NaNpF6 (Fm-3m, no. 225)
functional: r²SCAN+U
total magnetic moment per atom: 0.25 μ_B/atom

HfFe2Pd8 (C2/m, no. 12)
functional: DFT (r2SCAN)
total magnetic moment per atom: 0.69 μ_B/atom

Ti3PdIn4 (P4/mmm)
functional: DFT (r2SCAN)
total magnetic moment per atom: 0.00 μ_B/atom

AgPbMn2Cl8 (P-1, no. 2)
functional: r²SCAN+U+rVV10
total magnetic moment per atom: 0.75 μ_B/atom

Co2GaGe (Fm-3m)
functional: DFT (r2SCAN)
total magnetic moment per atom: 0.36 μ_B/atom

Li4CaYb2As2P2 (Immm, no. 71)
functional: DFT (r2SCAN)
total magnetic moment per atom: 0.00 μ_B/atom

La6Sn2Si (Amm2)
functional: DFT (r2SCAN)
total magnetic moment per atom: 0.10 μ_B/atom

Ni2CoSe4 (Cm, no. 8)
functional: DFT (r2SCAN)
total magnetic moment per atom: 0.03 μ_B/atom

CaFeO2Cl (C2/m, no. 12)
functional: r²SCAN+U
total magnetic moment per atom: 0.00 μ_B/atom

FrGdMnSe3 (Cmcm, no. 63)
functional: r²SCAN+rVV10
total magnetic moment per atom: 0.00 μ_B/atom

Sc4Co7Si6 (Im-3m, no. 229)
functional: DFT (r2SCAN)
total magnetic moment per atom: 0.00 μ_B/atom

K11Mn4O16 (I-42m)
functional: r²SCAN+U
total magnetic moment per atom: 0.23 μ_B/atom